First-principles data

Crystal  Space group  System  Functional  Work function [eV]
NiAs-type vanadium phosphide  -  (11-20) face, 12.4 Å thick layer  PBEsol  4.49
MoReS₄  #6  2D form, 2-layer-thick film  rev-vdW-DF2  4.59